DFT results

With PBE (five facets), we obtain for Ir3Ta (L12) at Ta richness 0.59 an average E_surf of 2.88 J/m², a {100} facet exposure percentage of 12.8 %, a percentage of dominant facets of 56.1 % and a scatter in the work function φ of 471 meV.